DFT results

r2SCAN on HSE06 geometries predicts that a boron substitutional on carbon (B_C) in 3C-SiC in #216 (3C, charge state 0, S = 1/2, approximately C1 symmetry) has an integrated spin density summed over all B sites of 0.30 electrons, an integrated spin density summed over all C sites of 0.52 electrons and an integrated spin density summed over all Si sites of 0.19 electrons.

PBE0-D3(BJ)//ωB97X-D3(BJ) predicts that gaseous MnCl (name: manganese monochloride) (remark: the quintet is spin-contaminated, so the true gap may differ much) has an electronic energy of the S = 2 state relative to the S = 3 state of 0.66 eV.

r2SCAN with a full core hole predicts that an O atom (neighbours Ga at 1.88 Å (which has 4 O), Ga at 1.90 Å (4 O), Ga at 1.99 Å (5 O); 3.3 Å from the defect) at an O vacancy (charge +2; the missing O was bonded to 1 In, 1 Ga and 1 Zn; nearest metals Zn at 2.4 Å, In at 2.5 Å, Ga at 2.8 Å, Zn at 3.1 Å and Zn at 3.3 Å) in amorphous In-Ga-Zn oxide (In:Ga:Zn = 1:3:2) (1 eV broadening, energy scale calibrated to ZnO's measured peak) (remark: such values missed their lab check; a learned potential made the glass) has an O K-edge absorption threshold (taken at a cross-section of 0.25 Mb) of 532.53 eV, an intensity-weighted mean energy of the O K-edge absorption (528–548 eV) of 538.69 eV, an O K-edge NEXAFS peak position (1st of 3) of 534.6 eV, an E_peak (O K-edge XAS, 2nd of 3 peaks) of 540.3 eV and a position of the 3rd of 3 oxygen K-edge X-ray absorption peaks of 542.5 eV.

transition-state theory with Eckart tunneling on ωB97M-V//ωB97X-D3(BJ) gives the gas-phase protolysis Ir(EtCp)(cod) + N2H4 → Ir(NH2NH)(cod) + EtCpH (EtCpH: 1-ethylcyclopentadiene, cod: 1,5-cyclooctadiene) (remark: this method missed its lab check on rates) a log₁₀ of the second-order rate constant (cm³ molecule⁻¹ s⁻¹) in the infinite-pressure limit at 100 °C of -34.8, a log₁₀ of the second-order rate constant (cm³ molecule⁻¹ s⁻¹) in the infinite-pressure limit at 200 °C of -30.6, a log₁₀ of the second-order rate constant (cm³ molecule⁻¹ s⁻¹) in the infinite-pressure limit at 300 °C of -27.8 and a log₁₀ of the second-order rate constant (cm³ molecule⁻¹ s⁻¹) in the infinite-pressure limit at 400 °C of -25.8.

ωB97M-V/C-PCM//B3LYP-D4 with no outer waters gives the aqueous complexation of [Co(H2O)6]²⁺ by C2H7NO yielding [Co(C2H7NO)(H2O)4]²⁺ + 2 H2O (ligand, in any protonation state: ethanolamine) (remark: the same calculation in ωB97M-V/SMD missed its lab check) a base-10 logarithm of the binding constant K at 25 °C of 7.7.

r²SCAN predicts that Sb_Ru at the (0001) I2 stacking fault in Ru in #194 has a Bader charge of Sb at the site nearest the fault plane of 0.33 e, a nearest-neighbour distance of Sb at the site closest to the fault plane of 2.752 Å, a Bader charge on Sb in the bulk-like region far from the fault of 0.42 e, a nearest-neighbor distance of Sb far from the fault of 2.711 Å and a relaxation volume far from the fault of 6.0 Å3.

RPBE on rescaled r2SCAN geometries gives H at a vacancy trap on the V sublattice of V2AlC in #194 (3-fold V-coordinated H, one Al atom transferred from the Al to the V sublattice) (remark: not checked against measurements) a vacancy trapping energy of interstitial hydrogen neglecting zero-point energy (positive when trapping is favorable) of 0.66 eV and a vacancy trap binding energy for the hydrogen interstitial (attraction positive, r2SCAN ZPVE included) of 0.63 eV.

r²SCAN gives a Ga atom (bonded to 4 O; 3.12 Å from the defect) at an O vacancy holding one H (charge +1; as H on metal; the missing O was bonded to 1 In, 2 Ga and 1 Zn; nearest metals Ga at 1.8 Å, Zn at 2.1 Å, In at 2.3 Å, Ga at 2.3 Å and Ga at 3.4 Å) in amorphous InGaZnO4 (remark: such values missed their lab check; a learned potential made the glass) a ⁷¹Ga NMR quadrupolar coupling parameter C_Q of 18.2 MHz and an asymmetry parameter η of the electric field gradient tensor of 0.43.

PW6B95-D3(BJ)//ωB97X-D3(BJ) predicts that the gas-phase reaction HfCp2Cl2 + SiH(NH2)3 → HfHCpCl2 + Si(NH2)3(cyclo[CHCHCHCHCH]) (second reactant: a molecular model of a hydride on nitride; surface modeled: silicon nitride) (remark: not checked against measurements) has a heat of reaction ΔH at 298 K of 163.1 kJ/mol.

PBEsol + Boltzmann transport with a constant mean free path gives MgZn2-type ScRe2 (geometry optimized at the r²SCAN level) (remark: not checked against measurements) a transverse orbital magnetoresistance ratio averaged over three axes for field times mean free path of 100 T nm of 1.9 %, a transverse orbital magnetoresistance ratio averaged over three axes for field times mean free path of 1000 T nm of 47 %, an orbital Δρ∥/ρ0 averaged over three axes at Bℓ = 100 T·nm of 0.69 % and an orbital Δρ∥/ρ0 averaged over three axes at Bℓ = 1000 T·nm of 11 %.

r²SCAN predicts that F interstitial in an amorphous In-Zn mixed oxide (In:Zn = 2:1 by moles of metal) (EF at the CBM, referenced to ½F2) (remark: a learned potential made the glass; not checked against measurements) has a formation energy standard deviation among defect sites, charge -1 of 0.28 eV.

r²SCAN predicts that an extra K atom in amorphous Ta2O5 (Fermi level at mid-gap) (remark: not checked against measurements; a learned potential made the glass) has an equilibrium charge state of 1 e.